DFT results

When the Hᵢ defect in ScSbSe₃ [P2₁/m, #11] (in the growth environment that most promotes this defect) is calculated with r2SCAN+rVV10 with HSE06 band edges, the formation energy ΔEf with the Fermi level at the center of the bandgap is 1.66 eV.
When the Hᵢ defect in arsenopyrite-type RhSb₂ (in the growth environment that most promotes this defect) is calculated with r2SCAN with HSE06 band edges, the formation energy ΔEf with the Fermi level at the center of the bandgap is 1.34 eV.